P-43m Cu3NbSe4(100)/I-42m Cu2CdSnS4(001) heterointerface | r²SCAN+rVV10 with HSE06 band edges | band offset VBM(film) − VBM(substrate) -0.230 eV | band offset CBM(film) − CBM(substrate) 0.849 eV